* YSc2In2N5 (Immm), +1.6% biaxial strain in the (001) plane: r²SCAN calculated band gap 1.52 eV
* InScN2 (P3m1), on the lattice of InAlN2: PBE calculated band gap 1.75 eV
* cubic cesium lead fluoride (Pm-3m): HSE06@PBE calculated band gap 3.66 eV
* SbVC2, 2D form, biaxially strained in plane by +1.2%: HSE06 calculated band gap 0.85 eV
* MoS2, sheet, -2.4% biaxial strain in its plane: LDA calculated band gap 1.79 eV
* Al2NP (P3m1), +1.5% biaxial strain in the (0001) plane: HSE06+D3(BJ) calculated band gap 0.34 eV
* Sc2TaNbN4 (P3m1), at 2.5 GPa: PBE calculated band gap 0.00 eV
* MgAu2SiS4, 2D form: HSE06@PBE calculated band gap 2.82 eV
* In3AlSb3As (Pmmm), +0.8% uniaxial strain along [100]: PBEsol calculated band gap 0.00 eV
* SrTiO3 (Amm2), -2% biaxial strain in the (010) plane: PBEsol (remark: doubtful) calculated band gap 1.75 eV; vs measured: unstrained SrTiO3 (perovskite): band gap = 3.2 eV (approximate value)
* AlGaPAs (Pmc21), external pressure of 1 GPa: PBEsol calculated band gap 1.02 eV
* In2GaAlN4 (Cm): HSE06@PBE calculated band gap 1.77 eV
* SnBiBr (P3m1): optB88-vdW calculated band gap 0.00 eV
* InBNSb (P3m1), (0001) plane strained biaxially by +2.4%: LDA calculated band gap 0.00 eV
* PtCo3SiS2 (R-3m), at 20 GPa: RPBE calculated band gap 0.00 eV
* YGa3N4 (Pc), with the lattice vectors of InGa3N4: vdW-DF-cx calculated band gap 1.91 eV
* TaNbW2Mo2 (Amm2), (100) biaxial strain, ε_∥ = +1.6%, ε_⊥ = 0: PBEsol calculated band gap 0.00 eV
* FeI2 (iron(II) iodide), 2D form, biaxially strained in plane by +2%: HSE06 (remark: not the ground state; doubtful: the run may have ended in a false, metastable or unconverged electronic or spin state) calculated band gap 0.00 eV
* CsBr (cesium bromide) (P63/mmc): GW (G₀W₀@LDA) calculated band gap 6.61 eV; vs measured: CsBr (CsCl type, Pm-3m): band gap = 7.3 eV (mostly low-temperature values)
* BaBiO2I (Cmcm): PBE calculated band gap 2.97 eV
* C49 TiSi2 (Cmcm), +1.5% biaxial strain in the (010) plane: vdW-DF-C09 calculated band gap 0.00 eV; vs measured: unstrained TiSi2 (C49, Cmcm): band gap = 0 eV (metallic, no gap)
* Si2GeO6 (C2), (001) plane strained biaxially by +2.25%: HSE06@PBE calculated band gap 6.40 eV
* ZrReS2Te2 (P-6m2), external pressure of 1.5 GPa: r2SCAN+rVV10 calculated band gap 0.00 eV
* ordered ZnS0.5Se0.5 (P3m1): revPBE calculated band gap 1.42 eV